DFT results

TiSnTaTe6 (P3m1) by r2SCAN+D3(BJ) → DOS near EF (about ±0.2 eV) 0.526 states/eV per atom
La2Cu2O5 (Pbam), +1.2% biaxial strain in the (001) plane by HSE06 → computed bandgap 0.00 eV
Cu2CaGeTe4 (Aem2) by GAM (remark: doubtful: it includes the strain energy of another functional's geometry) → ΔEf -0.16 eV/atom
Zr2Ta5 (I4/mmm) by EAM (force field) → lowest zone-centre optic mode frequency (negative when imaginary) 59.82 1/cm
RbAlAsH (P63mc), on the lattice of RbAlPH by HSE06 → computed min. direct gap 3.157 eV, modulus of rigidity (Hill average) 26.82 GPa, aggregate Young's modulus Y (VRH) 67.88 GPa, elastic stiffness coefficient c11 97.99 GPa, elastic stiffness coefficient c12 43.90 GPa, elastic stiffness coefficient c13 25.27 GPa
VNi (Pm-3m) by PBEsol → ΔEf 0.02 eV/atom
NaGeSb (P63mc) by WC → computed bandgap 0.00 eV
PdS5 (C2/m) by PBEsol → K0 34 GPa
NiAs-type baria by HSE06 → threshold energy for strong absorption (10 per micrometer) 4.984 eV, reflectance (589 nm) 11.61 %, optical constant n at 589 nm 2.034, k (589 nm) 0.000, optical constant n at 193 nm 2.278, k (193 nm) 0.819; vs measured: BaO (Fm-3m): refractive index 1.98 (at 589.3 nm, 293 K)
Co2Ti3Ge4 (C2/m) by HSE06 → computed bandgap 0.00 eV
Ba3Zn2Sn4 (C2/m), +2% biaxial strain in the (001) plane by optB88-vdW → computed bandgap 0.00 eV
In2Cu2BiSb (P-4m2), at 2 GPa by LDA (remark: doubtful: the k-mesh, or the interpolation on it, may be too coarse) → DOS near EF (about ±0.2 eV) 0.472 states/eV per atom
Co3Pt2Ni (P3m1) by SevenNet-l3i5 (machine-learned potential) → modulus of rigidity (Hill average) 67.18 GPa, aggregate Young's modulus Y (VRH) 183.9 GPa, elastic stiffness coefficient c11 316.9 GPa, elastic stiffness coefficient c12 204.1 GPa, elastic stiffness coefficient c13 170.2 GPa, elastic stiffness coefficient c33 377.2 GPa
ordered In0.5Al0.5P0.25Sb0.75 (P-4m2) by PET-OMat-S (machine-learned potential) (remark: without LO-TO splitting) → highest Γ-point phonon frequency 324 1/cm
C4H11NO2Te (Pmn21), at 1.5 GPa by PET-OMAD-S+D3(BJ) (machine-learned potential) → lowest zone-centre optic mode frequency (negative when imaginary) 37.58 1/cm
CoRh2Se2S2 (Imma) by r2SCAN → atomic volume 17.1 Å3/atom